Computed values

bare W(100) slab, one impact of a neutral 15 eV He atom, incident along the normal, on a line that passes 1.46 Å from W at the top and 1.59 Å from W at the top, slab at 0 K / r2SCAN molecular dynamics (remark: one trajectory, not a mean) / He projectile depth at deepest penetration (from the topmost host atom, positive downward) 1.97 Å / r_min(projectile–W) over the trajectory 1.21 Å / peak recoil kinetic energy of any single W atom in the slab 1.54 eV